DFT results

MgPdGa (P-6m2, hexagonal) / DFT-PBEsol / density of electronic states g(E) within roughly 0.2 eV on either side of the Fermi level: 0.274 states/eV per atom / Fermi-surface average of vF: 9.151 10⁵ m/s / G_VRH: 43.09 GPa / E_Hill: 113.0 GPa / elastic constant C11: 203.3 GPa / elastic constant C12: 105.6 GPa
In3P2As (P-3m1, trigonal), -0.5% uniaxial strain along [0001] / MS-B86bl / density of electronic states g(E) within roughly 0.2 eV on either side of the Fermi level: 0.455 states/eV per atom
TiMo (Amm2, orthorhombic) / BEEF-vdW / density of electronic states g(E) within roughly 0.2 eV on either side of the Fermi level: 1.198 states/eV per atom
vanadium monosulfide (Pnma, orthorhombic), +1% biaxial strain in the (001) plane / DFT-r2SCAN / density of electronic states g(E) within roughly 0.2 eV on either side of the Fermi level: 0.904 states/eV per atom / strain energy Es: 2.248 meV atom⁻¹ / average in-plane normal stress (+ tensile, − compressive): 2.340 GPa
Cd4SSe2Te (R3m, rhombohedral) / DFT-PBEsol / density of electronic states g(E) within roughly 0.2 eV on either side of the Fermi level: 0.186 states/eV per atom
CaMgAgY (F-43m, cubic) / rMS-RPBEl / density of electronic states g(E) within roughly 0.2 eV on either side of the Fermi level: 0.796 states/eV per atom / Fermi-surface average of vF: 4.343 10⁵ m/s
ScB3As4 (P-4m2, tetragonal) / DFT-HSE06 / density of electronic states g(E) within roughly 0.2 eV on either side of the Fermi level: 0.364 states/eV per atom
RuCu5 (R32, rhombohedral) / DFT-HSE06 / density of electronic states g(E) within roughly 0.2 eV on either side of the Fermi level: 0.474 states/eV per atom